Calculated properties

compound, case, method, remark, result
amorphous In-Zn oxide (In:Zn = 1:2), "Zn atom (bonded to 4 O; 3.99 Å from the defect) at interstitial H (charge +1; as a hydroxyl; nearest metals In at 2.5 Å, In at 2.5 Å, In at 2.6 Å, In at 2.7 Å and In at 3.5 Å)", LAK on r2SCAN geometries, such values missed their lab check; a learned potential made the glass; includes a lasting rearrangement of the glass, ⁶⁷Zn C_Q 22.6 MHz
non-crystalline Ga-Zn oxide of metal composition Ga:Zn = 1:2, "Zn atom (bonded to 5 O; to 4 O without the defect; 2.37 Å from the defect) at interstitial H (charge +1; as a hydroxyl; nearest metals Zn at 2.4 Å, Zn at 2.4 Å, Zn at 2.4 Å, Ga at 2.6 Å and Zn at 2.8 Å)", HSE06 on r2SCAN geometries, such values missed their lab check; a learned potential made the glass; includes a lasting rearrangement of the glass, ⁶⁷Zn C_Q -7.6 MHz
amorphous In-Zn oxide (In:Zn = 1:5), "Zn atom (bonded to 4 O; 3.50 Å from the defect) at an O vacancy (charge +2; the missing O was bonded to 2 In and 2 Zn; nearest metals Zn at 2.3 Å, Zn at 2.4 Å, In at 2.4 Å, In at 2.7 Å and Zn at 2.9 Å)", LAK on r2SCAN geometries, such values missed their lab check; a learned potential made the glass, ⁶⁷Zn C_Q 21.8 MHz
non-crystalline Ga-Zn oxide of metal composition Ga:Zn = 1:5, "Zn atom (bonded to 4 O; 3.94 Å from the defect) at an O vacancy (charge 0; the missing O was bonded to 1 Ga and 3 Zn; nearest metals Zn at 1.4 Å, Zn at 1.8 Å, Zn at 1.9 Å, Ga at 3.0 Å and Zn at 3.4 Å)", r²SCAN, such values missed their lab check; a learned potential made the glass; includes a lasting rearrangement of the glass, ⁶⁷Zn C_Q 18.5 MHz; quadrupolar asymmetry parameter ηQ 0.75